formula  system  theory  remark  result
CCHCHCCHCO* → CHCCHCHC* + CO* on Rh(211)  -  rev-vdW-DF2  this method missed its lab check  energy barrier for the surface reaction from the adsorbed initial state 0.57 eV
loss of one H atom from adsorbed H2O to the surface, forming OH* and H*, on Si-terminated Mo3Si(110)  -  RPBE//rev-vdW-DF2  -  energy barrier for the surface reaction from the adsorbed initial state 0.97 eV; ETS relative to the gas-phase reactant 0.77 eV
reaction Co(acac)* → Co(CH3C(O)CHC(CH2)O)* + H* on Al/Co-terminated CoAl(110)  acac: acetylacetonate  r2SCAN+rVV10//rev-vdW-DF2  the same calculation in rev-vdW-DF2 missed its lab check; the energy of spin polarization is rev-vdW-DF2's; the program warned about an electronic state; the slab's lower magnetic state isn't used  energy barrier for the surface reaction from the adsorbed initial state 0.86 eV
reaction cyclo[C(CH2CH3)(SiI2)CHCHCHCH]* → cyclo[C(CH2CH3)(SiI)CHCHCHCH]* + I* on Si-terminated CoSi2(111)  -  optB88-vdW//rev-vdW-DF2  the same calculation in rev-vdW-DF2 missed its lab check; the saddle has no imaginary mode on a rigid slab  energy barrier for the surface reaction from the adsorbed initial state 0.00 eV